delafossite CuCoO₂, gap: HSE06, wavelength: 240, period: 100, width: 30, height: 150 by r2SCAN+U with the gap of HSE06, with independent particles → 240 nm refractive index (RI) of the film 2.76, 240 nm k value of the film 1.79